DFT-r2SCAN run on PbGe2 (P-3m1) finished: calculated band gap = 0.00 eV